Computed values

A Zn_i center in β-BiTaO4 was studied in the study of a defect (r²SCAN, against HSE06's band edges), where its defect formation energy (DFE) with E_F at the center of the band gap, under defect-favoring growth conditions equals 1.50 eV and its ΔE_f of the interstitial (E_F at mid-gap, μ of the pure element) equals 0.61 eV.

Within the study of a defect (r²SCAN, against HSE06's band edges), a Mg_i center in rhombohedral ordered In1.5Al0.5O3 (R-3, #148) is found to have a defect formation energy (DFE) with E_F at the center of the band gap, under defect-favoring growth conditions of 0.52 eV and a ΔE_f of the interstitial (E_F at mid-gap, μ of the pure element) of -2.65 eV.

Interstitial C in In4Te3 (Pnnm) was studied in the study of a defect (r²SCAN+rVV10, against HSE06's band edges), where its defect formation energy (DFE) with E_F at the center of the band gap, under defect-favoring growth conditions equals 3.92 eV and its ΔE_f of the interstitial (E_F at mid-gap, μ of the pure element) equals 3.92 eV.

Within the study of a defect (r²SCAN, against HSE06's band edges), a Pt_Al center in tetragonal Al2CS (I-42d, #122) is found to have a defect formation energy (DFE) with E_F at the center of the band gap, under defect-favoring growth conditions of 3.83 eV.